First-principles data

ωB97M-V/SMD//B3LYP-D4 with 12 explicit outer waters gives the aqueous-phase conversion of [Al(H2O)6]³⁺ to [Al(SO3)(H2O)5]⁺ by uptake of SO3²⁻ and loss of H2O (ligand, in any protonation state: sulfite) (remark: this method missed its lab check; the method's mean absolute error on like measurements is 1.8 log units) a log10 of the complex formation constant at 25 °C of 8.9 and a Δ_rG° at 25 °C of -50.7 kJ mol⁻¹.
scalar-relativistic ωB97M-V gives the isolated neutral O–Ti diatomic system (head-on impact, CM-frame energies, lowest electronic state obtained) (remark: not checked against measurements) a classical turning point at 1000 eV of 0.3622 Å and a classical turning point at 3000 eV of 0.2232 Å.
LAK on r2SCAN geometries predicts that a Ga atom (neighbours O at 1.81, 1.86, 1.88 and 1.90 Å; H at 2.10 Å; nearest metal Zn at 2.97 Å; 2.1 Å from the defect) at interstitial H (charge 0; as H on metal; nearest metals Zn at 1.7 Å, Ga at 2.1 Å, Zn at 2.8 Å, Ga at 3.2 Å and In at 3.4 Å) in InGaZnO4 (amorphous, quench rate = 3 K/ps) (remark: a learned potential made the glass; this form is never the stable one in HSE06) has a l = 0 component of the spin population in the atom's PAW augmentation sphere of -0.006 electrons, an atomic p spin population (PAW sphere) of -0.007 electrons and a d component of the site-projected spin magnetisation (PAW sphere) of 0.005 electrons.
r2SCAN+rVV10 predicts that the reaction Ru(C6H6)(chd) → C12H13Ru* + H* (by C-H scission; Ru(C6H6)(chd) = (benzene)(1,3-cyclohexadiene)ruthenium) at a full inhibitor layer of acetic acid (bound by AcOH → C2H3O2* + ½ H2; 7.6 per nm²), less one molecule per cell, on clean Ru(0001) surface (1.57 nm² supercell) (remark: not checked against measurements) has a transition-state energy relative to the separated reactants of 1.77 eV, a barrier height measured from the adsorbed state of 2.31 eV, a change in transition-state energy due to the inhibitor (inhibited − uninhibited, most favorable site on each) of 4.90 eV and a ΔE, separated reactants → adsorbed products of 1.21 eV.
RPBE//rev-vdW-DF2 gives Br atom transfer from adsorbed SiBr3I to the Si-terminated C54-TiSi2(111) surface, leaving SiBr2I* (remark: the reactant is unbound in this method, so this means little) an energy barrier for the surface reaction from the adsorbed initial state of 0.48 eV.
LAK gives MgHg2 in I4/mmm (crystal structure from r2SCAN) a Fermi velocity averaged over the Fermi surface of 12.6 ×10⁵ m/s.
one-shot HSE06 on r2SCAN+rVV10 orbitals and geometries predicts that the 12-cation-layer free-standing (110) slab of NaCl-type GaN (Fm-3m) (without adsorbed species) (remark: not checked against measurements; it may have no barrier to the lower form; only metastable; the k-mesh can miss a band edge) has an ionisation energy (mean of both faces) of 6.07 eV, an electron affinity E_vac − E_C (avg. of both sides) of 3.82 eV and a theoretical VBM–CBM gap (counting any surface states) of 2.24 eV.
DFT (PBEsol) gives Rh (fcc) sigma-3 (111)[1-10] symmetric tilt grain boundary containing F (Γ = 1/0.75 atoms/nm²) (remark: the same calculation in r2SCAN missed its lab check) a lowest segregation energy, referenced to a substitutional site in bulk Rh (negative values favour segregation) of -0.18 eV.
ωB97M-V//ωB97X-D3(BJ) predicts that gaseous Mg(NMe2)2 (name: bis(dimethylamido)magnesium) has a nitrogen 2p content of the orbital vacated by vertical electron removal of 77 %, a hydrogen 1s content of the orbital vacated by vertical electron removal of 19 % and a r.m.s. radius of the orbital that loses an electron on vertical ionisation of 1.5 Å.
r2SCAN on HSE06 geometries predicts that the (V_Si + O_C) complex in 3C-SiC in F-43m (3C polytype, charge 0, spin 1, about C3v symmetry, nucleus: Si with 4 C at 1.83 to 1.91 Å, 1.83 Å from the atom with the most spin, mean of 6 alike) has a Voronoi spin population of the atom of 0.007 electrons.
hybrid DFT (HSE06) predicts that the Mo_i defect in hexagonal GeO2 has a Mo–O nearest-neighbour bond length for charge -1 of 1.87 Å and a Mo–O nearest-neighbour bond length for charge -2 of 1.96 Å.
scalar-relativistic LDA gives the isolated neutral N–Mo diatomic system (spin treatment: unrestricted, state: lowest found) (remark: unlike r2SCAN's) a twice the total spin projection (2S_z) at 0.9 Å of 1.